Simulation summary

Q: What does band alignment (HSE06, as a correction to r²SCAN+rVV10) give for Sr2PbO4-type Cd2SnO4 (010) (against: CdS)?
A: The ΔE_c relative to CdS (HSE06) is -0.31 eV, the HSE06 hole injection barrier from CdS is 0.17 eV and the HSE06 min(CBO, VBO) vs. CdS is -0.31 eV.